DFT results

Task: estimate the B2GP-PLYP-D3(BJ)//ωB97X-D3(BJ) result for the gas-phase dissociative electron attachment e⁻ + C2H → CH + C⁻ (parent molecule: ethynyl radical) (remark: not checked against measurements).
Answer: thermodynamic energy threshold E_thr at 0 K 6.31 eV

Q: What does LDA give for wurtzite AlN doped with 6.25% B on the cation sites (stress-free, one Al₄₅B₃N₄₈ SQS, homogeneous ferroelectric reversal along the path through the layered-hexagonal nonpolar reference) (remark: the same calculation in r2SCAN+rVV10 missed its lab check; real films switch at far lower fields)?
A: The intrinsic switching field from the maximum slope of the energy path, forward is 30.8 MV/cm and the homogeneous-switching coercive field from the path's steepest slope, backward is 30.8 MV/cm.

Q: What does B2GP-PLYP-D3(BJ)//ωB97X-D3(BJ) give for gaseous SbH2(NH2) (name: amidodihydridoantimony) (remark: not checked against measurements)?
A: The IE_v is 9.53 eV and the AIE is 8.51 eV.

Task: estimate the harmonic transition-state theory on rev-vdW-DF2 result for *CCCHCHCHCHCHO → *CHCHCHCHCHCC + *O over Cu(111) (remark: this method missed its lab check on barriers).
Answer: lg(k_fwd/s⁻¹) at 200 °C -5.4, lg(k_fwd/s⁻¹) at 300 °C -2.1, lg(k_fwd/s⁻¹) at 400 °C 0.2 and log10 of the reverse rate coefficient in s⁻¹ per surface site at 300 °C, for unit coverages of the reacting species 5.0

Q: What does r2SCAN+rVV10//rev-vdW-DF2 give for the surface reaction CCHC(C)CHCCHC_ads → CHCCHC(C)CHC_ads + C_ads over Ru(10-11) (remark: not checked against measurements)?
A: The reaction energy E_rxn, non-interacting separate adsorbates is -0.34 eV.

Q: What does transition-state theory on r2SCAN+rVV10 give for the reaction O-H* + MoO2Cl2 → O-MoO2Cl* + HCl at a full inhibitor layer of butanoic acid (bound by nPrCOOH + OH* → C4H7O2* + H2O; 3.4 per nm²) on OH-terminated amorphous SiO₂ (4.1 OH nm⁻²) (1.45 nm² surface unit cell, gas-phase pressure of 10 Pa) (remark: not checked against measurements; an unconfirmed saddle; one patch of a glass that a learned potential made; the slab has a lower form; with estimated vibrations)?
A: The Arrhenius activation energy for reaction from the adsorbed state (400 °C) is 1.59 eV, the log10(A / s⁻¹) for the reaction from the adsorbed state at 400 °C is 13.2, the log10 of the first-order rate constant for reaction of the adsorbed species, in s⁻¹, at 400 °C is 1.3, the log10 of the reverse rate constant in s⁻¹ at 400 °C is 12.1 and the log10 γ (γ = reaction probability per collision) at 400 °C is -10.9.

Task: estimate the ωB97M-V//ωB97X-D3(BJ) result for gaseous VOF (name: fluorooxovanadium) (remark: not checked against measurements).
Answer: IE_v 9.53 eV, AIE 8.87 eV, EA_vert 1.39 eV, adiabatic electron affinity E_ea 1.51 eV and anion vertical electron detachment energy (VEDE) 1.61 eV

Task: estimate the r2SCAN+rVV10 result for the band of the antisymmetric N-H stretch of weakly hydrogen-bonded NH2 bonded to Si (5 modes per cell) at the reacting site before the step Mo(CO)6 → Mo(CO)5* + CO on β-Si₃N₄(0001) (NH₂: 6.0 nm⁻², NH: 6.0 nm⁻²) (supercell cross-section 1.5 nm²).
Answer: average interatomic distance in the bonds that stretch 1.011 Å, longitudinal interatomic force constant (Cartesian IFC) of the bond 41.8 eV/Å² and H···N hydrogen-bond length 2.24 Å